orthorhombic Pca21 HfO2 in which Ce occupies 12.5% of the cation sites as a cluster of neighbouring dopants, stress-free, Hf28Ce4O64 cell, single domain, axis 1 the long one and 3 along the polarization as counted from fluorite / r2SCAN+rVV10 (remark: not checked against measurements) / elastic stiffness coefficient c44 (Voigt notation) 92 GPa / elastic stiffness coefficient c55 (Voigt notation) 88 GPa / elastic stiffness coefficient c66 (Voigt notation) 124 GPa
Gd–Ce co-doped polar o-phase ZrO2 (Pca2_1) with Gd on 6.25% and Ce on 3.12% of cation sites, compensated by vacancies on 1.56% of O sites, stress-free, one quasi-random Zr29Gd2CeO63 cell, single domain, axis 1 the long one and 3 along the polarization as counted from fluorite / LDA (remark: not checked against measurements) / elastic stiffness coefficient c44 (Voigt notation) 77 GPa / elastic stiffness coefficient c55 (Voigt notation) 77 GPa / elastic stiffness coefficient c66 (Voigt notation) 107 GPa